When LiAg3O2 (Pn-3m) is calculated with PBEsol, the density of states N(E) averaged over approximately EF ± 0.4 eV is 0.535 states/eV per atom.
When rutile (titanium dioxide) is calculated with PBE, the computed minimum direct band gap is 1.879 eV. In the lab, it shows a smallest direct gap of 3.2 eV (rutile).
We ran HSE06 on OsO4 (C2/c) and found that its computed VBM–CBM gap is 4.40 eV.
We ran PBE on ordered Mg0.6Cd0.4O (Immm, no. 71) and found that its K0 is 137 GPa.
When ditungsten nitride (W2N) (P-3m1, no. 164) is calculated with PBEsol, the density ρ is 17.57 g cm⁻³, the average nearest-neighbor distance is 2.157 Å, the length of lattice vector a is 2.802 Å, the c lattice constant is 5.308 Å and the mean bond length between the W site and its 3 nearest neighbours is 2.157 Å. When W2N (cubic, Fm-3m) is measured, the density is 17.7 g/cm³.
When ordered Hf0.5Ti0.5N (P4/mmm, no. 123) is calculated with PBE, the wavenumber of the lowest-lying optical phonon at the Brillouin zone centre (negative if imaginary) is 200.1 cm^-1.
When HfZrTiO6 (Imm2, no. 44) is calculated with PBE, the length of lattice vector a is 3.571 Å, the b-axis length is 5.022 Å, the c lattice constant is 10.59 Å, the density ρ is 7.231 g cm⁻³ and the average nearest-neighbor distance is 2.136 Å.
We ran PBEsol on Pb2HfSnO6 (P4mm, no. 99) and found that its formation energy per atom is -2.08 eV/atom.
We ran r2SCAN on K2AgSbBr6 (Fm-3m, no. 225) and found that its density ρ is 3.793 g cm⁻³, its average nearest-neighbor distance is 3.011 Å, its length of lattice vector a is 11.13 Å and its mean bond length between the Br site and its 2 nearest neighbours is 2.782 Å.
We ran Stillinger-Weber (force field) on ordered HgS0.4Se0.4Te0.2 (I-4m2, no. 119) and found that its volume is 27.9 Å^3/atom.
We ran r2SCAN on Hf2ZrGeO8 (R3m) (remark: doubtful) and found that its average electron effective mass is 1.68 m_e.
When CuAu-ordered GaAs0.5P0.5 is calculated with GFN1-xTB (tight binding), the volume is 23.2 Å^3/atom.
We ran PBEsol on ordered Ta0.5Nb1.5CN (Pmm2, no. 25) (-2.25% isotropic strain within the (100) plane) (remark: doubtful: the k-mesh, or the interpolation on it, may be too coarse) and found that its density of states N(E) averaged over approximately EF ± 0.2 eV is 0.438 states/eV per atom.
When CaF2-type nickel disilicide (-1.5% isotropic strain within the (001) plane) is calculated with PBE, the wavenumber of the lowest-lying optical phonon at the Brillouin zone centre (negative if imaginary) is 296.2 cm^-1.
When TiTaNbRu3 (Amm2, no. 38) (-3.6% isotropic strain within the (010) plane) is calculated with r2SCAN, the volume is 14.8 Å^3/atom.
We ran PBE on alpha-Fe2O3 (R-3c) (remark: doubtful: the gap is so narrow that the bands may be inverted) and found that its average electron effective mass is 2.74 m_e.